DFT results

## hydrolysis of Si(NHSiH3)(OSiH3)(OH)-NHSiH3 (a SiON cluster model) at the Si-N bond by liquid water, extra explicit H2O: 3, medium: pure water, mechanism: associative
ωB97M-V/SMD//B3LYP-D4 results
remark: this method missed its lab check; ωB97M-V's Si-N barriers are far below those from measured etch rates
Gibbs energy barrier at 25 °C (largest rise from the reactants or any minimum reached first): 86.7 kJ/mol
log10 of the Eyring rate per bond in s⁻¹ (25 °C, in pure water): -2.4

## the aqueous cleavage of the Ge-O bond of Ge(OH)3-OGe(OH)3 (a cluster model of GeO2) by HF with H3O⁺, 3 further explicit waters, etchant at 1 mol/L, its parts already together, associative path
PBE0-D3(BJ)/SMD//B3LYP-D4 results
remark: this method missed its lab check
Gibbs energy barrier at 25 °C (largest rise from the reactants or any minimum reached first): 32.6 kJ/mol
log10 of the Eyring rate per bond in s⁻¹ (25 °C, 1 mol/L of preassociated etchant): 7.1

## aqueous oxidation of the Ge-H bond of GeH(GeH3)2-H (a cluster model of germanium) by H2O2 with HCl, one-step oxidation by 1 molar preassociated etchant with 3 added explicit waters
LC-ωPBE-D3(BJ)/SMD//B3LYP-D4 results
remark: this method missed its lab check; B3LYP-D4 and ωB97M-V disagree, so the saddle may be misplaced; ωB97M-V's barriers for Ge and SiGe are far above those from measured etch rates
Gibbs energy barrier at 25 °C (largest rise from the reactants or any minimum reached first): 145.3 kJ/mol
log10 of the Eyring rate per bond in s⁻¹ (25 °C, 1 mol/L of preassociated etchant): -12.7

## In–O bond cleavage in In(OH)2(H2O)-OIn(OH)2(H2O) (a cluster model of In2O3) by H2PO4⁻ in aqueous solution, 3 added explicit waters, c(etchant) = 1 mol/L, via initial addition of the new group to the metal
ωB97M-V/SMD//B3LYP-D4 results
remark: this method missed its lab check; the metal has fewer neighbors than in many solids, so may react far more easily than its film; the metal may hold too few waters; ωB97M-V's barriers on metals are below measured ones; forms with a further bridge, which can be much lower, were left out
Gibbs energy barrier at 25 °C (largest rise from the reactants or any minimum reached first): 46.8 kJ/mol
log10 of the Eyring rate per bond in s⁻¹ (25 °C, 1 mol/L of etchant): 4.6

## aqueous oxidation of the Si-H bond of SiH-H on an edge of a ten-atom cage cut from silicon and capped with H, as on a (100) face (a cluster model of silicon) by HO2⁻, stepwise oxidative pathway, 1 M etchant, 3 added explicit waters
LC-ωPBE-D3(BJ)/SMD//B3LYP-D4 results
remark: this method missed its lab check
Gibbs energy barrier at 25 °C (largest rise from the reactants or any minimum reached first): 100.2 kJ/mol
log10 of the Eyring rate per bond in s⁻¹ (25 °C, 1 mol/L of etchant): -4.8

## Si(CH3)3–NHSiH3 + H2O (aqueous Si–N cleavage, SiCN cluster model), in neat water with 3 additional explicit waters, direct route without adduct formation
LC-ωPBE-D3(BJ)/SMD//B3LYP-D4 results
remark: this method missed its lab check; ωB97M-V's Si-N barriers are far below those from measured etch rates
Gibbs energy barrier at 25 °C (largest rise from the reactants or any minimum reached first): 121.2 kJ/mol
log10 of the Eyring rate per bond in s⁻¹ (25 °C, in pure water): -8.4

## Si–Si bond oxidation by H2O2 in the presence of HF in water (SiH(SiH3)2-SiH3 cluster model of Si), 3 further explicit waters, etchant at 1 mol/L, its parts already together, an alternative to the lowest path found, one-step oxidation
ωB97M-V/C-PCM//B3LYP-D4 results
remark: this method missed its lab check
Gibbs energy barrier at 25 °C (largest rise from the reactants or any minimum reached first): 139.4 kJ/mol

## rupture of the silicon–oxygen bond of the low-k organosilicate model compound Si(CH3)(OH)2-OSi(OH)3 by the OH⁻ anion in an aqueous medium, microsolvated by 3 extra waters, 1 mol/L etchant, associative route
PBE0-D3(BJ)/SMD//B3LYP-D4 results
remark: this method missed its lab check
Gibbs energy barrier at 25 °C (largest rise from the reactants or any minimum reached first): 65.5 kJ/mol
log10 of the Eyring rate per bond in s⁻¹ (25 °C, 1 mol/L of etchant): 1.3

## aqueous Si-O bond rupture in the Si(OSiH3)2(NH2)-OSiH3 cluster model of Si oxynitride with H3PO4 as the etching species, 1 M etchant, 3 more waters treated explicitly, associative channel, distinct from the lowest-lying path found
ωB97M-V/SMD//B3LYP-D4 results
remark: this method missed its lab check
Gibbs energy barrier at 25 °C (largest rise from the reactants or any minimum reached first): 58.0 kJ/mol

## the aqueous cleavage of the Si-Ge bond of SiH2(GeH3)-GeH3 (a cluster model of SiGe) by NH3, 3 further explicit waters, etchant at 1 mol/L, direct path with no adduct
PBE0-D3(BJ)/SMD//B3LYP-D4 results
remark: this method missed its lab check; ωB97M-V's barriers for Ge and SiGe are far above those from measured etch rates
Gibbs energy barrier at 25 °C (largest rise from the reactants or any minimum reached first): 122.3 kJ/mol
log10 of the Eyring rate per bond in s⁻¹ (25 °C, 1 mol/L of etchant): -8.6

## H3PO4-induced splitting of the Si–N bond in a water-solvated silicon nitride cluster (Si(NH2)3-NHSi(OH)3), microsolvated by 3 extra waters, 1 mol/L etchant, associative route
ωB97M-V/C-PCM//B3LYP-D4 results
remark: this method missed its lab check; probably overstates the barrier, as another protonated group would leave first; ωB97M-V's Si-N barriers are far below those from measured etch rates
Gibbs energy barrier at 25 °C (largest rise from the reactants or any minimum reached first): 63.6 kJ/mol
log10 of the Eyring rate per bond in s⁻¹ (25 °C, 1 mol/L of etchant): 1.6

## aqueous cleavage of the Si-Si bond of Si(OH)3-SiH2CH3 (a cluster model of carbon-doped silicon) by OH⁻, microsolvated by 3 extra waters, 1 mol/L etchant, associative route
LC-ωPBE-D3(BJ)/SMD//B3LYP-D4 results
remark: this method missed its lab check; B3LYP-D4 and ωB97M-V disagree, so the saddle may be misplaced
Gibbs energy barrier at 25 °C (largest rise from the reactants or any minimum reached first): 62.8 kJ/mol
log10 of the Eyring rate per bond in s⁻¹ (25 °C, 1 mol/L of etchant): 1.8

## the aqueous cleavage of the Si-O bond of Si(OSiH3)3-OSiH3 (a cluster model of SiO2) by water, 3 further explicit waters, in pure water, associative path
ωB97M-V/SMD//B3LYP-D4 results
remark: this method missed its lab check
Gibbs energy barrier at 25 °C (largest rise from the reactants or any minimum reached first): 89.0 kJ/mol
log10 of the Eyring rate per bond in s⁻¹ (25 °C, in pure water): -2.8

## the aqueous cleavage of the Si-O bond of SiF3-OSO2OH (a cluster model of SiO2 in sulfuric acid) by F⁻, 3 further explicit waters, etchant at 1 mol/L, an alternative to the lowest path found, associative path
LC-ωPBE-D3(BJ)/SMD//B3LYP-D4 results
remark: this method missed its lab check
Gibbs energy barrier at 25 °C (largest rise from the reactants or any minimum reached first): 25.7 kJ/mol

## aqueous cleavage of the Sn-O bond of Sn(OH)3-OGa(OH)2(H2O) (a cluster model of an oxide of In, Ga, Zn or Sn, such as IGZO or ITO) by H2O2 (keeping its O-O bond), 3 addl. explicit H2O, 1 M etchant, alt. path (not lowest found), ligand association at the metal first
ωB97M-V/C-PCM//B3LYP-D4 results
remark: this method missed its lab check; the metal has fewer neighbors than in many solids, so may react far more easily than its film; the metal may hold too few waters; ωB97M-V's barriers on metals are below measured ones; forms with a further bridge, which can be much lower, were left out
Gibbs energy barrier at 25 °C (largest rise from the reactants or any minimum reached first): 66.4 kJ/mol

## aqueous cleavage of the Si-N bond of SiCl(OH)2-NHSiH3 (a cluster model of nitride with leftover Cl) by F⁻, microsolvated by 3 extra waters, 1 mol/L etchant, associative route
LC-ωPBE-D3(BJ)/SMD//B3LYP-D4 results
remark: this method missed its lab check; a lower path may exist; ωB97M-V's Si-N barriers are far below those from measured etch rates
Gibbs energy barrier at 25 °C (largest rise from the reactants or any minimum reached first): 77.9 kJ/mol
log10 of the Eyring rate per bond in s⁻¹ (25 °C, 1 mol/L of etchant): -0.8

## aqueous cleavage of the Ge-S bond of Ge(OH)3-SGeH3 (a cluster model of sulfur-passivated germanium) by water, extra explicit H2O: 3, medium: pure water, mechanism: associative
ωB97M-V/C-PCM//B3LYP-D4 results
remark: this method missed its lab check
Gibbs energy barrier at 25 °C (largest rise from the reactants or any minimum reached first): 93.1 kJ/mol
log10 of the Eyring rate per bond in s⁻¹ (25 °C, in pure water): -3.5

## nucleophilic cleavage by F⁻ of the Si–N bond in the Si(NH2)F2-N(SiH3)2 cluster model of Si3N4 in aqueous media, 1 M etchant, 3 more waters treated explicitly, associative channel, distinct from the lowest-lying path found
LC-ωPBE-D3(BJ)/SMD//B3LYP-D4 results
remark: this method missed its lab check; ωB97M-V's Si-N barriers are far below those from measured etch rates
Gibbs energy barrier at 25 °C (largest rise from the reactants or any minimum reached first): 68.1 kJ/mol

## the aqueous cleavage of the Si-O bond of Si(CH3)(OH)2-OSiH3 (a cluster model of a low-k organosilicate) by water (helped by F⁻), 3 further explicit waters, etchant at 1 mol/L, associative path
ωB97M-V/SMD//B3LYP-D4 results
remark: this method missed its lab check; a lower path may exist
Gibbs energy barrier at 25 °C (largest rise from the reactants or any minimum reached first): 101.7 kJ/mol
log10 of the Eyring rate per bond in s⁻¹ (25 °C, 1 mol/L of etchant): -5.0
log10 of the second-order Eyring rate constant per bond in L mol⁻¹ s⁻¹ (25 °C, dilute limit): -5.0

## aqueous Si-O scission with HF as the etching species (Si(OH)2F-OSiH3 cluster for SiO2), no further explicit waters, etchant at 1 mol/L, an alternative to the lowest path found, associative path
ωB97M-V/C-PCM//B3LYP-D4 results
remark: this method missed its lab check; the vibrations don't confirm a saddle
Gibbs energy barrier at 25 °C (largest rise from the reactants or any minimum reached first): 101.7 kJ/mol

## nucleophilic cleavage by F⁻ of the Si–N bond in the Si(OH)3-NHSiF3 cluster model of Si3N4 in aqueous media, microsolvated by 3 extra waters, 1 mol/L etchant, associative route
LC-ωPBE-D3(BJ)/SMD//B3LYP-D4 results
remark: this method missed its lab check; ωB97M-V's Si-N barriers are far below those from measured etch rates
Gibbs energy barrier at 25 °C (largest rise from the reactants or any minimum reached first): 81.0 kJ/mol
log10 of the Eyring rate per bond in s⁻¹ (25 °C, 1 mol/L of etchant): -1.4

## Si-N bond breaking by H2O (NH3-assisted, aqueous, Si3N4 cluster model Si(OH)3-NH2), microsolvated by 3 extra waters, 1 mol/L etchant, associative route
DLPNO-CCSD(T)/CBS//B3LYP-D4 plus ωB97M-V/SMD solvation results
remark: this method missed its lab check; ωB97M-V's Si-N barriers are far below those from measured etch rates
Gibbs energy barrier at 25 °C (largest rise from the reactants or any minimum reached first): 49.8 kJ/mol
log10 of the Eyring rate per bond in s⁻¹ (25 °C, 1 mol/L of etchant): 4.1

## Si–N bond cleavage by HF at SiF2-NH in the SiF2NH(SiH2NH)2 ring (silicon nitride cluster model) in aqueous solution, microsolvated by 3 extra waters, 1 mol/L etchant, associative route
r2SCAN-D4/SMD//B3LYP-D4 results
remark: this method missed its lab check; ωB97M-V's Si-N barriers are far below those from measured etch rates
Gibbs energy barrier at 25 °C (largest rise from the reactants or any minimum reached first): 45.5 kJ/mol
log10 of the Eyring rate per bond in s⁻¹ (25 °C, 1 mol/L of etchant): 4.8

## aq. H2O2 oxidation of Ge(SiH3)(OH)2-SiH3 (Ge-Si bond, SiGe cluster model), +3 explicit H₂O, c(etchant) = 1 mol/L, stepwise oxidation, alternative to the most favorable path found
PBE0-D3(BJ)/SMD//B3LYP-D4 results
remark: this method missed its lab check; ωB97M-V's barriers for Ge and SiGe are far above those from measured etch rates
Gibbs energy barrier at 25 °C (largest rise from the reactants or any minimum reached first): 84.3 kJ/mol